{"formula": "amorphous indium-gallium oxide (1:5 In:Ga)", "case": "Ga atom (bonded to 4 O; 3.29 Å from the defect) at an O vacancy holding one H (charge +1; as H on metal; the missing O was bonded to 1 In and 2 Ga; nearest metals Ga at 1.6 Å, Ga at 2.0 Å, In at 2.5 Å, Ga at 3.3 Å and Ga at 3.6 Å)", "xc": "r2SCAN", "remark": "such values missed their lab check; a learned potential made the glass", "quadrupole coupling C_Q of ⁷¹Ga [MHz]": -19.6, "field-gradient asymmetry η": 0.44}
{"formula": "BN", "sg": "F-43m", "case": "Mg on B's site, charge 0, spin 1/2, about C3v symmetry, nucleus: B with 4 N at 1.53 to 1.57 Å, 1.53 Å from the atom with the most spin, mean of 3 alike", "xc": "HSE06", "remark": "in a test radical the isotropic part was over 25% off the all-electron value", "principal ¹¹B hyperfine value (smallest in size) [MHz]": -14.5, "principal ¹¹B hyperfine value (middle in size) [MHz]": -18.1, "principal ¹¹B hyperfine value (largest in size) [MHz]": -20.7, "core-polarization part of the isotropic ¹¹B hyperfine coupling [MHz]": 1.07}
{"formula": "amorphous InGaZnO4 with a surface OH density of 6.9 nm⁻²", "case": "band of the O-H stretch of hydrogen-bonded OH bonded to two Zn (one mode per cell) at the reacting site after the step O-SiH3* + H2O → O-SiH2(OH)* + H2 (earlier: SiH3(NiPr2) binds at O-H and loses NiPr2 as HNiPr2), 1.2 nm² cell", "xc": "r2SCAN+rVV10", "remark": "not checked against measurements; one small patch, and a learned potential made the glass; the product may have lower forms", "infrared intensity (per cell, field normal to the surface) [km/mol]": 49}
{"formula": "one Re atom on free-standing monolayer 1T-TiS2 with two S vacancies, one in each face and as close as they can be", "case": "where it lands", "xc": "r2SCAN+rVV10", "remark": "this method missed its lab check", "distance from the sheet's mid-plane [Å]": 1.54}
{"formula": "amorphous In-Zn oxide (In:Zn = 1:1)", "case": "In atom (bonded to 4 O; 2.68 Å from the defect) at an O vacancy holding two H (charge 0; as two H on metals; the missing O was bonded to 3 In and 1 Zn; nearest metals Zn at 1.9 Å, In at 2.1 Å, In at 2.2 Å, In at 2.8 Å and In at 3.0 Å)", "xc": "LAK on r2SCAN geometries", "remark": "such values missed their lab check, which had only other elements; a learned potential made the glass", "quadrupole coupling C_Q of ¹¹⁵In [MHz]": 211}
{"formula": "amorphous In-Ga-Zn-O (In:Ga:Zn = 5:1:6)", "case": "O atom (bonded to 2 In and 2 Zn; 2.85 Å from the defect) (the lower in shift of 2 such) at an O vacancy with one H 2.4 Å away (charge -1; as H on metal; the missing O was bonded to 1 In and 2 Zn; the metals nearest to the vacant site are Zn at 1.5 Å, Zn at 1.6 Å, In at 2.4 Å, Zn at 2.8 Å and Zn at 2.9 Å)", "xc": "r2SCAN", "remark": "not checked against measurements; a learned potential made the glass; it may ionize in a larger cell; metals trap two of the electrons, and in HSE06 such forms are almost never as stable as charge +1; without the cell's charged background, about 0.2 eV higher per unit of positive charge; with the core hole its sign may differ", "initial-state O 1s binding-energy shift (relative to its element's mean in the defect-free film) [eV]": -0.17, "initial-state O 1s binding-energy shift (relative to the same atom without the defect) [eV]": 0.03}
{"formula": "a 5-atom Pt cluster on β-Si3N4(10-10) with 4.5 NH2 and 4.5 NH per nm²", "case": "lowest form found, unreacted with the surface", "xc": "r2SCAN+rVV10", "remark": "this method missed its lab check; an atom lies within the surface; may include a change of the surface itself; a lower flat form between the capping groups may have been missed; rests on an intact structure that is metastable against reacting with the surface; the flat form isn't level", "energy to detach one atom as an isolated adatom [eV]": 1.80}
{"formula": "amorphous indium-gallium oxide (1:1 In:Ga)", "case": "O atom (bonded to 1 In and 2 Ga; 3.69 Å from the defect) at interstitial H (charge -1; as a hydroxyl; nearest metals Ga at 2.3 Å, Ga at 2.5 Å, In at 2.5 Å, In at 3.2 Å and In at 3.2 Å)", "xc": "HSE06 on r2SCAN geometries", "remark": "such values missed their lab check; a learned potential made the glass; metals trap two of the electrons, and in HSE06 such forms are almost never as stable as charge +1; includes a lasting rearrangement of the glass", "quadrupole coupling C_Q of ¹⁷O [MHz]": 4.65}
{"formula": "reaction Al(CH3CH(CH2)CH3)Cl* → AlCl* + CH3CH(CH2)CH3* on Al/Cu-terminated θ-CuAl2(101)", "xc": "r2SCAN+rVV10//rev-vdW-DF2", "remark": "the same calculation in rev-vdW-DF2 missed its lab check", "activation barrier from the adsorbed reactant [eV]": 0.54}
{"formula": "diffusion of the O vacancy along the Σ5 (310)[001] symmetric tilt grain boundary in rock-salt MgO", "case": "charge +2", "xc": "r2SCAN", "remark": "this method missed its lab check; no finite-size charge correction", "migration barrier (along [001]) [eV]": 1.55, "migration barrier (along [1-30]) [eV]": 2.21, "migration barrier in the easiest direction minus the bulk's [eV]": -0.67}
{"formula": "Mg3CdTe4", "sg": "P-43m, No. 215", "case": "chromium substituting for cadmium, an ordered alloy", "xc": "DD-RSH-CAM", "remark": "this method missed its lab check", "lowest stable charge [e]": -1}
{"formula": "zinc-blende GeSi", "sg": "F-43m", "case": "interstitial Fe, ordered model, charge +1, 3 unpaired electrons, no free-carrier scattering, 1e20 defects/cm³", "xc": "r2SCAN + T-matrix and Boltzmann transport", "remark": "this method missed its lab check on dopants that give free carriers; leaves out scattering by the defect's spin or reorientation; rough, as its electronic state depends on the k-points; the real, disordered material conducts heat much less well", "mean phonon-defect scattering rate (0.5 THz) [ns⁻¹]": 0.010, "mean phonon-defect scattering rate (1 THz) [ns⁻¹]": 0.21, "mean phonon-defect scattering rate (1.5 THz) [ns⁻¹]": 2.1, "mean phonon-defect scattering rate (2 THz) [ns⁻¹]": 75, "mean phonon-defect scattering rate (3 THz) [ns⁻¹]": 55, "mean phonon-defect scattering rate (4 THz) [ns⁻¹]": 59}
{"formula": "the gas-phase ligand exchange ReF6 + AlH(CH3)2 → ReHF5 + Al(CH3)2F", "xc": "r2SCAN-D4//ωB97X-D3(BJ)", "remark": "not checked against measurements; strong spin-orbit coupling is left out", "transition-state enthalpy at 298 K (relative to the separated reactants, doublet path, step 1 of 2) [kJ/mol]": -23.6}
{"formula": "SiH2(NHtBu)2 adsorbed on bare Ta(110)", "case": "coverage 0.81 per nm², intact", "xc": "r2SCAN+rVV10", "remark": "at best metastable, as a reacted form is lower in r2SCAN+rVV10", "deformation energy of the surface [eV]": 0.61, "deformation energy of the adsorbate [eV]": 2.35, "interaction energy of the deformed adsorbate and surface [eV]": -6.47, "nonlocal dispersion term of the adsorption energy [eV]": -0.91}
{"formula": "hydroxylated hexagonal La2O3(0001), with 10.0 OH per nm²", "case": "C atom (bonded to 3 H and C) of intact adsorbed acetic acid, coverage 0.83 per nm²", "xc": "HSE06 ΔSCF on r2SCAN+rVV10 geometries", "remark": "not checked against measurements; one of several forms of this termination; the surface is metastable, as it has a lower form; at best metastable, as a reacted form is lower; a bond of the surface opens; a little less sure, as it converged slowly", "core-level C 1s binding-energy shift (relative to C bonded to 3 H and C in gaseous AcOH) [eV]": -2.59}
{"formula": "cleavage of MoO2Br2* into MoO2Br* + Br* on a Mo3Si(110) slab terminated by Si and pre-covered by 3.7 N(CH3)2 per nm²", "case": "1.35 nm² cell", "xc": "rev-vdW-DF2", "remark": "the barrier may be too high, as the path starts above the reactants' lowest state; the layer rearranges into a higher form than its reference, and a lower one may exist; the search may have missed a lower arrangement of the layer", "Mo-Br distance in the transition state (breaking bond) [Å]": 3.39, "magnitude of the transition state's imaginary frequency (rigid slab) [cm-1]": 31, "net Bader charge on the adsorbate in the transition state [e]": -2.46, "zero-point correction to the forward barrier [eV]": -0.02}
{"formula": "GaAlSb2", "sg": "P-4m2, No. 115", "case": "lead substituting for aluminum, an ordered alloy", "xc": "HSE06", "distance from the Pb atom to its nearest neighbour, Sb (charge +1) [Å]": 2.84, "displacement of the Pb atom from the lattice site (charge +1) [Å]": 0.02}
{"formula": "Ge(100)-(2×1) with the dangling bond of every dimer atom saturated by one H", "case": "N atom (in F2N; bonded to 2 F, and to Ge of the surface) of reacted NF3 (split into F2N (on Ge) and F (on Ge)), coverage 0.78 per nm²", "xc": "r2SCAN ΔSCF on r2SCAN+rVV10 geometries", "remark": "not checked against measurements; other products may be lower; less sure, as electrons probably drifted into a level that the hole pulls down", "core-level N 1s binding-energy shift (relative to N bonded to 3 F in gaseous NF3) [eV]": -7.87, "final-state (screening) part of the N 1s shift (relative to N bonded to 3 F in gaseous NF3) [eV]": -3.55}
{"formula": "silicon", "case": "tin–copper complex (Sn_Si–Cu_i), net spin 0 μB at charge +1 and 1 μB at charge 0", "xc": "r2SCAN", "remark": "depends on the cell's size", "mass-weighted displacement ΔQ between the charge states (+1/0) [amu^½ Å]": 0.26, "largest displacement of an atom between the charge states (+1/0) [Å]": 0.01}
{"formula": "In2O3(111) (bixbyite, clean surface)", "case": "surface In atom (bonded to 5 O, and to F of the adsorbate; 1.2 Å below the adsorbate-free surface's top heavy atom; one of 2 alike) beside reacted WF6 (split into F5W (on In and O) and F (on In)), coverage 0.56 per nm²", "xc": "HSE06 ΔSCF on r2SCAN+rVV10 geometries", "remark": "its lab check passed, but had no case like this; other products may be lower", "core-level In 3d5/2 binding-energy shift (relative to the substrate's own line) [eV]": 0.23}
{"formula": "initially bare Al(100), after adsorbing 9.4 Br per nm²", "case": "reaction 1/2 Br2(g) → Br(surface), 1.27 nm² cell", "xc": "RPBE//r2SCAN+rVV10", "remark": "r2SCAN+rVV10 missed its lab check; a rebuilt layer, which a real surface needn't reach", "mean reaction energy (from zero up to this coverage) [eV]": -1.50, "mean reaction energy (from 6.3 per nm² up to this coverage) [eV]": -1.38}
{"formula": "single In adatom at a type-A step edge (square microfacet) of Pt(111)", "xc": "transition-state theory on r2SCAN+rVV10 with PBEsol's prefactor", "remark": "this method missed its lab check on barriers; the slab's magnetism may be an artefact", "rate per path of hopping along the step's foot (25 °C) [s⁻¹]": 460000, "rate per path of hopping along the step's foot (100 °C) [s⁻¹]": 1.1e+07, "rate per path of hopping along the step's foot (250 °C) [s⁻¹]": 4.1e+08, "rate per path of hopping along the step's foot (400 °C) [s⁻¹]": 3.1e+09}
{"formula": "fluorine ingress at the Si/Ti-terminated (210) face of TiSi", "case": "axes b < c < a, the most weakly bound atom of an adsorbed layer of 5.1 F atoms/nm² (5 per cell), with the others left on the surface, from its most stable site up to 2.15 Å deep to that 2.15 to 4.3 Å deep", "xc": "rev-vdW-DF2", "remark": "not checked against measurements", "overall barrier (without zero-point energy) [eV]": 1.52, "zero-point correction to the barrier [eV]": -0.02, "rate prefactor (300 °C) [s⁻¹]": 6.8e+12}
{"formula": "reaction SiF3-OZr(OH)3 + OH⁻ (aqueous Si–O cleavage, Zr silicate cluster model)", "case": "3 further explicit waters, etchant at 1 mol/L, associative path", "xc": "ωB97M-V/C-PCM//B3LYP-D4", "remark": "this method missed its lab check; includes the metal's uptake of water; the metal may hold too few waters; forms with a further bridge, which can be much lower, were left out", "Gibbs energy of the third intermediate relative to the separated reactants (adduct, 25 °C) [kJ/mol]": -117.9, "Gibbs energy of the fourth transition state relative to the separated reactants (Si-O breaks, 25 °C) [kJ/mol]": -86.0, "Gibbs energy of the product complex relative to the separated reactants (25 °C) [kJ/mol]": -115.0}